Crystal, Symmetry, Functional, Result
triclinic SrZnCrP2O8, P-1, r2SCAN+U, unsigned quadrupole coupling constant (QCC) of Zn 19.2 MHz; highest ν_NQR(Zn) 5.67 MHz; principal EFG component V_zz at the Cr site -2.60 ×10²¹ V/m²; electric field gradient asymmetry η at the chromium nucleus 0.99; unsigned quadrupole coupling constant (QCC) of Cr 9.43 MHz; highest ν_NQR(Cr) 5.44 MHz
orthorhombic Cr2SeS2, Immm, r2SCAN, density-of-states mass of conduction electrons 4.6 m0; effective density of states in the conduction band at 300 K 2.5e+20 cm⁻³; ΔE to next CB (same spin) 0.00 eV; effective hole mass 0.74 m0; hole density-of-states effective mass 0.82 m0; valence-band effective DOS at 300 K 1.9e+19 cm⁻³